Computed values

Formula & Space group & Case & measured & Theory & Calculated band gap E_g [eV] \\
\hline
wurtzite LiCl & - & uniaxial [0001] strain of +0.8% & unstrained LiCl (NaCl structure, Fm-3m): band gap 9.4 eV & GW (G₀W₀@LDA) & 8.83 \\
K3W4O12 & Im-3m & - & - & r²SCAN & 0.00 \\
CdAs2SnS6 & - & freestanding sheet, keeping the CdP2SnS6 lattice & - & optB88-vdW & 1.09 \\
rhombohedral Ge3SiO8 & R-3 & -2% (10-10) biaxial strain & - & HSE06@PBE & 3.86 \\